DFT results

Crystal; Space group; System; Functional; Electron affinity [eV]
Sc2InN3 (010); C2/c, No. 15; 4.8 Å film; HSE06; 4.0
Ba2NbN3 (001); C2/c, No. 15; 19.7 Å film; r²SCAN; 1.5